With rev-vdW-DF2, we obtain for the reaction OH* → H* + O* on Si-terminated IrSi(011) (axes b < a < c) (remark: this method missed its lab check) an E_TS − E_IS, with the adsorbed reactant as initial state of 1.43 eV.